Calculated properties

According to r2SCAN-D4//ωB97X-D3(BJ), the isolated-molecule (gas-phase) reaction Al(CH3CH(CH3)O)(CH3)I + HI → Al(CH3CH(CH3)O)I2 + CH4 (remark: the same calculation in ωB97M-V missed its lab check on activation energies) has an activation enthalpy at 298 K relative to the separated reactants on the singlet surface of 7.8 kJ/mol. At the PBE0-D3(BJ)//ωB97X-D3(BJ) level, the protolytic elimination of HBr from SiBr3F + HF to form SiBr2F2 in the gas phase (remark: the same calculation in ωB97M-V missed its lab check on activation energies) shows an activation enthalpy at 298 K relative to the separated reactants on the singlet surface of 102.3 kJ/mol. According to PW6B95-D3(BJ)//ωB97X-D3(BJ), the gas-phase silylation Rh(MeCp)(chd) + SiH4 → Rh(SiH3)(chd) + MeCpH (MeCpH: 1-methylcyclopentadiene, chd: 1,3-cyclohexadiene) (remark: not checked against measurements; the saddle lies below the separated products; part of the path wasn't followed, so the barrier may be higher; a far lower saddle may exist) has an activation enthalpy at 298 K relative to the separated reactants on the singlet surface of 123.8 kJ/mol. At the ωB97M-V//ωB97X-D3(BJ) level, the protolytic elimination of HBr from BBr3 + H2O2 to form BBr2OOH in the gas phase (remark: this method missed its lab check on activation energies) shows an activation enthalpy at 298 K relative to the separated reactants on the singlet surface of 36.8 kJ/mol. According to PW6B95-D3(BJ)//ωB97X-D3(BJ), the gas-phase oxygen transfer Rh(Me-amd)(CO)2 + N2O → RhO(Me-amd)(CO)2 + N2 (Me-amd: N,N'-dimethylacetamidinate) (remark: the same calculation in ωB97M-V missed its lab check on activation energies; part of the path wasn't followed, so the barrier may be higher; a far lower saddle may exist) has an activation enthalpy at 298 K relative to the separated reactants on the singlet surface of 180.4 kJ/mol. At the ωB97M-V//ωB97X-D3(BJ) level, the gas-phase abstraction MoH2(EtCp)2 + CH3 → MoH2(cyclo[C(CHCH3)CHCHCHCH])(EtCp) + CH4 (remark: this method missed its lab check on activation energies) shows a Δ‡H at 298 K (doublet PES, referenced to separated reactants) of 37.5 kJ/mol. At the ωB97M-V//ωB97X-D3(BJ) level, the gas-phase abstraction Ti(N(CH3)2)2Cl2 + H → Ti(N(CH3)2)2Cl + HCl (remark: this method missed its lab check on activation energies; a lower saddle may exist) shows a Δ‡H at 298 K (doublet PES, referenced to separated reactants) of 55.2 kJ/mol. At the PW6B95-D3(BJ)//ωB97X-D3(BJ) level, the isolated-molecule (gas-phase) reaction Al(CH3CH(CH3)O)(CH3O)(CH3) + CH3OH → Al(CH3CH(CH3)O)(CH3O)2 + CH4 (remark: the same calculation in ωB97M-V missed its lab check on activation energies) shows an activation enthalpy at 298 K relative to the separated reactants on the singlet surface of -10.5 kJ/mol. At the ωB97M-V//ωB97X-D3(BJ) level, the gas-phase reaction of (1,3-butadiene)(cyclopentadienyl)rhodium with HCl to form Rh(CH2CHCHCH2)Cl and cyclopentadiene (remark: this method missed its lab check on activation energies; part of the path wasn't followed, so the barrier may be higher) shows an activation enthalpy at 298 K relative to the separated reactants on the singlet surface of 101.4 kJ/mol. At the ωB97M-V//ωB97X-D3(BJ) level, the gas-phase silylation Ni(dmap)2 + SiH2Cl2 → Ni(SiHCl2)(dmap) + Hdmap (Hdmap: 1-dimethylamino-2-propanol, dmap: 1-dimethylamino-2-propoxide) (remark: not checked against measurements; the saddle lies below the separated products; spin-contaminated; part of the path wasn't followed, so the barrier may be higher) shows an activation enthalpy at 298 K relative to the separated reactants on the singlet surface of 67.9 kJ/mol. According to r2SCAN-D4//ωB97X-D3(BJ), the bimolecular gas-phase exchange HfF4 + SiCl(CH3)3 → HfClF3 + SiF(CH3)3 (remark: not checked against measurements) has an activation enthalpy at 298 K relative to the separated reactants on the singlet surface of 30.1 kJ/mol. At the PW6B95-D3(BJ)//ωB97X-D3(BJ) level, the gas-phase oxidative addition of N2H4 to Ir(Me-amd)(CO)2, giving Ir(Me-amd)(NH2)2(CO)2 (Me-amd: N,N'-dimethylacetamidinate) (remark: the same calculation in ωB97M-V missed its lab check on activation energies; spin-contaminated) shows an activation enthalpy at 298 K relative to the separated reactants on the singlet surface of 195.0 kJ/mol.